Simulation summary

formula	symmetry	system	theory	remark	electron affinity χ [eV]
Cu3NbSeS3	R3m	(11-20) surface, ending in half a plane of Cu2S2 over CuNbSeS, from the bulk band edges	HSE06	-	2.99
(105) Nd<sub>4</sub>Ni<sub>3</sub>O<sub>8</sub> surface	I4/mmm	outermost layer O, subsurface Nd, from the bulk band edges	r²SCAN+U	4f levels left out	3.30